First-principles data

| Crystal | Space group | Case | Method | Volume [Å3/atom] |
|---|---|---|---|---|
| MoFeNi2P2 | Amm2, no. 38 | +2% biaxial strain in the (001) plane | GGA-PBEsol | 12 |
| Cu2BaGeO4 | P-3m1, no. 164 | - | GGA-PBE | 17 |